Calculations on the V-Mo-Ir compound V2MoIr (space group Fm-3m, no. 225) with hybrid DFT (HSE06) yield a bulk modulus of 286 GPa.